{"formula": "NdInOSe2", "sg": "No. 129", "case": "external pressure of 3 GPa", "xc": "BEEF-vdW", "calculated band gap [eV]": 0.00}
{"formula": "LiAu2Si", "sg": "Fm-3m", "xc": "HSE12s+SOC", "calculated band gap [eV]": 0.00}
{"formula": "GaAs (gallium monoarsenide)", "sg": "No. 136", "case": "under biaxial strain of +3.6% in the (001) plane", "expt.": "unstrained GaAs (F-43m): band gap = 1.4 eV (300 K)", "xc": "r2SCAN+D4", "calculated band gap [eV]": 0.53}
{"formula": "RbPbSbCl6", "sg": "P312", "case": "at 1 GPa", "xc": "r2SCANh", "calculated band gap [eV]": 3.81}